Calculated properties

Compound & Space group & Case & Theory & Remark & Surface formation energy [J m-2] \\
\hline
Y4HfN5 & I4/m & (110) surface, 16.0 Å film & HSE12s & doubtful: it includes the strain energy of another functional's geometry & 1.9 \\
tetragonal Ga2Al3As3Sb2(100) surface & I-4m2, #119 & slab thickness = 8.3 Å & PET-MAD-S 1.6 (machine-learned potential) & - & 0.7 \\
hexagonal MgAu2Ga(10-10) surface & P6_3/mmc, #194 & slab thickness = 11.4 Å & HSE06 hybrid DFT & doubtful: it includes the strain energy of another functional's geometry & 1.3 \\
rhombohedral Sc4IrCu2Zn(10-10) surface & R-3m, #166 & slab thickness = 4.0 Å & r2SCAN+D3(BJ)-ATM & - & 1.8 \\
Hf2Ge & I4/mcm & (101) surface, 10.2 Å film & MS-B86bl & doubtful: it includes the strain energy of another functional's geometry & 2.1 \\
Sc2Hf2Co3 & R-3m & (0001) surface, 14.0 Å film & HSE06 hybrid DFT & doubtful: it includes the strain energy of another functional's geometry & 1.6 \\
tetragonal TaRh2(001) surface & I4_1/amd, #141 & slab thickness = 6.0 Å & HSE06 hybrid DFT & doubtful: it includes the strain energy of another functional's geometry & 2.9 \\
orthorhombic MgZr3(001) surface & Pmmn, #59 & slab thickness = 11.0 Å & DFT (PBEsol) & - & 1.4 \\
tetragonal RuPt5Pd4(110) surface & P4/mmm, #123 & slab thickness = 3.9 Å & r2SCAN meta-GGA & - & 2.1 \\
rhombohedral In2TeSe(11-20) surface & R-3m, #166 & slab thickness = 8.5 Å & PET-MAD-S 1.6 (machine-learned potential) & - & 0.3 \\
tetragonal RhPdZnAl(110) surface & P4mm, #99 & slab thickness = 10.7 Å & BEEF-vdW & doubtful: it includes the strain energy of another functional's geometry & 1.5 \\
geikielite (MgTiO3) & R-3 & (10-11) surface, 12.5 Å film & HSE06 hybrid DFT & - & 1.4 \\